Computed values

## Ta2AuAl (space group P4/mmm), (110) surface, 4.0 Å film
GGA-PBEsol results
DOS near EF (about ±0.2 eV): 0.719 states/eV per atom

## RuNbGe (11-20) surface (space group P-6m2), 4.2 Å thick film
HSE12 results
electron work function: 4.7 eV